First-principles data

formula; method; remark; 200 °C forward rate constant, log10(k/s⁻¹); 300 °C forward rate constant, log10(k/s⁻¹); 400 °C forward rate constant, log10(k/s⁻¹); log₁₀(k_−1/s⁻¹), reverse step, per site with θ = 1 for each reacting adsorbate, T = 300 °C
CH3CNHCH2* dissociation to CH3CNHCH* + H* at the (10-15) surface of ruthenium; harmonic transition-state theory on r2SCAN+rVV10//rev-vdW-DF2; the same calculation in rev-vdW-DF2 missed its lab check on barriers; 10.2; 10.7; 11.1; 6.0